Simulation summary

| compound | space group | system | method | remark | result |
|---|---|---|---|---|---|
| tetragonal HfSiO4 | I41/amd | H in an interstitial position complexed with a Ti-on-Hf substitution, charge 0, C1 symmetry, local vibrational mode: the highest of 3, mainly a stretch of O-H | r²SCAN | the neighbours' giving way would lower it by roughly 2% | anharmonic fundamental wavenumber (along this mode alone) 3173 cm-1; anharmonic first-overtone wavenumber 6099 cm-1; anharmonic fundamental wavenumber (with D in place of H) 2356 cm-1; anharmonic H/D wavenumber ratio 1.347; anharmonic change of the wavenumber (from the harmonic one) -6.7 % |
| gaseous MnHCp | - | - | ωB97M-V//ωB97X-D3(BJ) | - | ground-state spin multiplicity 6 |
| non-crystalline HfO2 carrying 6.7 OH per nm² of surface | - | S atom (bonded to 4 F) of intact adsorbed SF4, coverage 0.84 × 10¹⁴ cm⁻² | PBEsol ΔSCF on r2SCAN+rVV10 geometries | its lab check passed, but had no case like this; one small patch, and a learned potential made the glass; less sure, as electrons probably drifted into a level that the hole pulls down; functionals disagree widely | core-level S 2p3/2 binding energy (from the vacuum level of the adsorbate-free surface, calibrated to one measured line) 174.46 eV |
| H interstitial in 2:1:1 (In:Ga:Zn) amorphous In-Ga-Zn oxide | - | 171-atom cell, configuration 4 | DD-PBE0 + transition-state theory with r2SCAN prefactors | a learned potential made the glass; the activation energy is too high, to judge by measurements | log10 of the diffusivity's Arrhenius prefactor in cm²/s (charge +1, 100 to 400 °C) -2.7 |
| amorphous oxide with a metal composition of In:Ga:Zn = 5:1:6 | - | Zn atom (bonded to 5 O at 2.01 to 2.19 Å), melt-quench model no. 5, without defects | LAK on r2SCAN geometries | such values missed their lab check; a learned potential made the glass | quadrupole coupling C_Q of ⁶⁷Zn 7.1 MHz |
| Si0.5Ge0.5(100)-(2×1) slab with every dimer atom bonded to a single F | - | etch step (*Ge)GeF3 + *Ge-F → *Ge + *Ge + GeF4(g) (GeF4 leaving, with a neighbour's F; once the site has reacted with 2 F2), 1.22 nm² supercell | r2SCAN+rVV10 | this method missed its lab check on barriers; a higher saddle may lie on the way; one random arrangement of the alloy; the saddle covers only a later part of the step | activation barrier 1.55 eV; overall barrier (largest rise from any state to a later one, desorption included) 1.66 eV |
| initially bare TiN(100), after adsorbing 8.4 I per nm² | - | reaction 1/2 I2(g) → I(surface), 0.71 nm² cell | RPBE//r2SCAN+rVV10 | not checked against measurements | mean reaction energy (from zero up to this coverage) -0.58 eV; mean reaction energy (from 5.6 per nm² up to this coverage) 0.42 eV |
| monoclinic (P21/c) HfO2 with Pr on 18.8% of the cation sites and compensating vacancies on 4.69% of the O sites | - | stress-free, one quasi-random Hf26Pr6O61 cell | LDA | not checked against measurements | mean optical permittivity 4.85 |